DFT results

| Formula | Symmetry | Case | Theory | Remark | E_form [eV atom⁻¹] |
|---|---|---|---|---|---|
| GeBiTe3 | P21/m | sheet, 1 layer | r2SCAN+rVV10 | - | -0.03 |
| BaCu₂GaS₄ | I4̄2m | - | r²SCAN | - | -1.00 |
| ordered In₀.₅Al₀.₅P₀.₂₅Sb₀.₇₅ | Cmm2 | - | GGA-PBEsol | - | -0.12 |
| Cs₂Cd₂SnTe₄ | C2/m | - | MS-PBEl | doubtful: it includes the strain energy of another functional's geometry | -0.67 |
| Sc₃RhGa₂ | P4/mmm | - | r2SCAN+D3(BJ)-ATM | - | -0.82 |
| VRu₂Ga | P4₂/mmc | - | MS2 | doubtful: it includes the strain energy of another functional's geometry | -0.53 |
| ZrTi2Co2Si3 | Cmcm | - | MACE-MPA-0 (machine-learned potential) | - | -0.81 |
| Rb3TaSe2Po2 | Fmm2 | - | TPSS | doubtful: it includes the strain energy of another functional's geometry | -0.86 |
| KSeO₄ | P1̄ | - | MACE-MPA-0 (machine-learned potential) | - | -1.12 |
| CoPd₃PtNi₄ | Fmm2 | - | HSE | doubtful: it includes the strain energy of another functional's geometry | -0.26 |
| Mo2CoB2 | Immm | - | r²SCAN | - | -0.47 |
| Sc3Pd2Ni | P-3m1 | - | HSE | doubtful: it includes the strain energy of another functional's geometry | -0.86 |